Formula  Symmetry  Functional  V/N [Å^3/atom]
tungsten molybdenum germanide W7Mo2Ge  P-4m2  r2SCAN  16
bismuth aluminum oxide BiAl3O6  P-3  r2SCAN+D4  11